Computed values

Mn₂YO₄ [I4₁/a, #88] was studied in r2SCAN meta-GGA, where its net moment equals 0.00 μB per atom.